DFT results

r²SCAN ΔSCF on r²SCAN+rVV10 geometries gives an N atom (in H5N2, which has no bond to the surface; bonded to 3 H and N; donating 2 H bonds to O) of reacted N2H4 (turned into H5N2 (with H from the slab, with no bond to the surface)) on TiN(111), with a full layer of O in the places of the next N, and H on one O in three (coverage 1.08 per nm²) (remark: its lab check passed, but had no case like this; an idealized termination; other products may be lower) an initial-state N 1s chemical shift referenced to the substrate signal of 3.49 eV.